DFT results

trigonal ordered WSe1.75Te0.25 [P3m1] by PBE0@PBE → calculated smallest direct gap 2.459 eV
cubic Ba3 Ge1 Se4 [Pm-3m] by HSE06@PBE (remark: doubtful: the k-mesh, or the interpolation on it, may be too coarse) → calculated smallest direct gap 1.758 eV